First-principles data

crystal & system & method & remark & reaction barrier measured from the adsorbed initial state [eV] & ΔE‡ measured from the separated reactants [eV] & E$_a$,rev (from adsorbed products) [eV] & overall activation energy (maximum energy rise from any state to any later state, desorption included) [eV] \\
\hline
α-cristobalite SiO$_2$(101) at a single-silanol coverage of 4.9 groups/nm² & etch step (*NH)SiF2(CH3) + HF(g) → *NH2 + SiF3(CH3)(g) (HF breaking the last Si-N back bond), 1.63 nm² cell & r2SCAN+rVV10 & this method missed its lab check on barriers & 0.47 & -0.03 & 0.99 & 0.49 \\